Calculations on common salt (NaCl) (Fm-3m, #225) (tensile loading in the [110] direction, uniaxial stress state) with RPBE (remark: the same calculation in r2SCAN missed its lab check; in r2SCAN an instability sets in before the peak) yield an ideal tensile strength (first maximum of the true stress) of 3.50 GPa.

Calculations on ordered Li-for-Mo substitution (1 per 16 Mo sites) in molybdenum (Mo) (Im-3m, #229) (charge-neutral Mo15Li cell with Pm-3m symmetry, uniaxial tensile loading along [100], all other stress components relaxed to zero) with r2SCAN (remark: not checked against measurements; earlier instabilities weren't tested) yield an ideal tensile strength (first maximum of the true stress) of 27.2 GPa, an engineering tensile strain at peak stress of 13.9 % and a solute-induced relative change in the host's ideal strength in tension of -13.9 %.

With r2SCAN, we obtain for the perfect fcc lattice of gold (pulled normal to (111) at 0 K with the lateral lattice held and no shear, in its smallest cell, which allows no slip) (remark: not checked against measurements) an ideal tensile strength (maximum normal stress) of 12.9 GPa.

With PBEsol, we obtain for boron monoarsenide (BAs) (F-43m, #216) (tensile loading in the [210] direction, uniaxial stress state) (remark: the same calculation in r2SCAN missed its lab check) an ideal tensile strength (first maximum of the true stress) of 34.7 GPa.

Calculations on SiC (P63mc) (6H polytype, in tension along [0001], other stresses relaxed) with HSE06 on r2SCAN geometries (remark: the same calculation in r2SCAN missed its lab check) yield an ideal tensile strength estimated at the r2SCAN peak strain of 51.2 GPa.

With PBEsol, we obtain for TiO2 (P42/mnm) (rutile-type structure, in tension along [110], other stresses relaxed) (remark: the same calculation in r2SCAN missed its lab check; in r2SCAN an instability sets in before the peak) an ideal tensile strength (first maximum of the true stress) of 28.9 GPa.